First-principles data

## aqueous [AsO(OH)3], tetrahedral, singlet
B3LYP-D4/C-PCM with 12 explicit outer waters results
mean As=O distance: 1.650 Å
mean As–O(hydroxo) distance: 1.732 Å
average number of hydrogen bonds donated to outer-sphere water molecules: 3
mean number of H-bonds accepted by the solute from the outer waters: 3.5